Computed values

With TASK, we obtain for SnHfSi₂O₈ (Immm) a hole effective mass mh* harmonically averaged over directions of 1.808 mₑ.

With PBE+D3, we obtain for the (001) surface of Ag (Fm-3m) (16.2 Å film) a vacuum work function of 4.27 eV. In the lab, the (001) surface of Ag (Fm-3m) shows a work function of 4.64 eV (fcc, single crystal, (001) face).